Calculated properties

IrNiO4, (010)-oriented slab, thickness ≈ 12 Å, indexed as {110} in the underlying tetragonal cell, C substituted for the outermost O | HSE06 | DOS within ~0.2 eV of EF: 0.180 states/eV per atom | spin polarisation in the vicinity of the Fermi level: 55.37 % | max. atomic spin moment ms: 1.163 μ_B
CsYMnBr6 (P312), (11-20)-oriented surface, 3.5 Å slab | LDA (remark: doubtful: it includes the strain energy of another functional's geometry) | surface energy: 0.24 J/m2